{"compound": "γ-trisilicon tetranitride", "space_group": "Fd-3m, No. 227", "system": "structure from r2SCAN relaxation", "method": "evGW0", "calculated smallest valence-to-conduction band separation at the same k-point [eV]": 5.63, "expt.": "band gap 4.8 eV (c (cubic))"}